Calculated properties

## Mg₂N₂Zn [No. 194]
HSE results
calculated least direct gap: 1.48 eV
density: 3.88 g/cm³

## Au₂C₄Cs₂N₄Pd [No. 2]
r2SCANh results
calculated least direct gap: 3.10 eV
calculated band gap with spin-orbit coupling: 2.89 eV
density: 4.87 g/cm³
energy above competing phases: 240 meV/atom

## KCuHf(CN2)3 [P63]
r2SCANh results
calculated least direct gap: 2.90 eV
calculated band gap with spin-orbit coupling: 2.79 eV
density: 3.97 g/cm³
energy above competing phases: 48 meV/atom

## BeMn₂O₄ [No. 62]
r2SCAN+U results
calculated least direct gap: 1.16 eV

## K3Cu3As2 [R-3m]
GGA-PBE results
calculated least direct gap: 1.32 eV

## Ra7O4I6 [C2/m]
HSE results
calculated least direct gap: 2.87 eV

## Na₂O₂Zn [No. 72]
r2SCAN+U results
calculated least direct gap: 2.01 eV

## Ac₃LiS₇Sn [No. 173]
r2SCANh results
calculated least direct gap: 3.43 eV
calculated band gap with spin-orbit coupling: 3.22 eV
density: 5.64 g/cm³
energy above competing phases: -44 meV/atom

## Cs3InSn4 [Pmn21]
HSE results
calculated least direct gap: 1.29 eV

## rubidium fluosilicate [No. 164], nonmagnetic calculation
r²SCAN results
calculated least direct gap: 8.37 eV

## CeN₃Nb [No. 11]
HSE results
calculated least direct gap: 2.14 eV

## LiBaTaSe4 [P2/m]
r2SCANh results
calculated least direct gap: 0.73 eV
density: 5.40 g/cm³
energy above competing phases: 136 meV/atom

## MgN₂SrZn [No. 14]
HSEsol results
calculated least direct gap: 2.39 eV
density: 5.06 g/cm³
energy above competing phases: 7 meV/atom

## silver hexafluorotantalate [No. 132]
GGA-PBE results
calculated least direct gap: 3.59 eV

## AgBr₂CsIRb [No. 62]
HSEsol results
calculated least direct gap: 3.81 eV
calculated band gap with spin-orbit coupling: 3.64 eV
density: 4.43 g/cm³
energy above competing phases: 3 meV/atom

## CoF₆K₂Ni [No. 123]
r2SCAN+U results
calculated least direct gap: 3.91 eV